Simulation summary

optB88-vdW//r²SCAN+rVV10 predicts that the reaction MoCl5 → MoCl4* + Cl* at a full inhibitor layer of butanethiol (bound by BuSH + OH* → C4H9S* + H2O; 3.1 per nm²) on a-Ta2O5 with an OH site density of 4.7 sites/nm² (surface cell area 1.27 nm²) (remark: not checked against measurements; an unconfirmed saddle; one patch of a glass that a learned potential made; other bonds change too; the slab has a lower form) has a transition-state energy (relative to the separated reactants) of -0.24 eV.
r²SCAN+rVV10 predicts that the reaction Hf(NMe2)4 → C8H23HfN4* + H* (by C-H scission; Hf(NMe2)4 = tetrakis(dimethylamido)hafnium) at a full inhibitor layer of pyridine (bound by pyridine → C5H4N* + ½ H2; 4.7 per nm²) on bare W(110) surface (surface cell area 1.48 nm²) (remark: not checked against measurements; the inhibitors move aside, over an unknown barrier) has a transition-state energy (relative to the separated reactants) of 1.49 eV, an activation barrier (from the adsorbed state) of 2.18 eV, a shift of the transition-state energy by the inhibitor (inhibited less uninhibited surface, each at its best site) of 5.11 eV and a reaction energy (from the separated reactants to the adsorbed products) of 0.72 eV.
ωB97M-V//r²SCAN+rVV10 gives the reaction [C5H7O2]* + AlMe2(OiPr) → Me* + [C5H7O2]AlMe(OiPr)* (AlMe2(OiPr) = isopropoxodimethylaluminium) at a full inhibitor layer of acetylacetone (enol) (bound by Hacac + OH* → C5H7O2* + H2O; 3.6 per nm²) on a-Al2O3 with an OH site density of 7.2 sites/nm² (surface cell area 1.11 nm²) (remark: not checked against measurements; a higher saddle may lie on the way; an unconfirmed saddle; one patch of a glass that a learned potential made; the slab has a lower form) a transition-state energy (relative to the separated reactants) of 0.55 eV and an activation barrier (from the adsorbed state) of 2.22 eV.
HSE06-D3(BJ)//r²SCAN+rVV10 gives the reaction Mo(CO)6 → Mo(CO)5* + CO at a full inhibitor layer of HCOOH (bound by HCOOH + OH* → CHO2* + H2O; 4.1 per nm²) on amorphous SiO2 with 4.1 OH per nm² (1.45 nm² cell) (remark: not checked against measurements; an unconfirmed saddle; one patch of a glass that a learned potential made; the slab has a lower form) a transition-state energy (relative to the separated reactants) of 0.85 eV, an activation barrier (from the adsorbed state) of 1.45 eV and a shift of the transition-state energy by the inhibitor (inhibited less uninhibited surface, each at its best site) of 0.60 eV.